Simulation summary

Within r2SCAN on HSE06 geometries, N on As's site next to a vacancy of As in zinc-blende GaAs (space group F-43m) (charge 0, spin 1/2, about C1 symmetry, nucleus: As with 4 Ga at 2.44 to 2.56 Å, 2.56 Å from the atom with the most spin) (remark: this charge is never the stable one; the sign means little, as η is near 1) is found to have a ⁷⁵As nuclear quadrupole coupling constant of 28.2 MHz. Within PBEsol on HSE06 geometries, a complex of arsenic incorporated on the silicon sublattice and germanium incorporated on the silicon sublattice in alpha-quartz SiO₂ (charge 0, spin 1/2, about C1 symmetry, nucleus: As with 4 O at 1.73 to 1.86 Å, part of the defect and with the most spin) (remark: this charge is never the stable one) is found to have a ⁷⁵As nuclear quadrupole coupling constant of -80.9 MHz and an integrated spin magnetization in the atom's Voronoi volume of 0.341 electrons.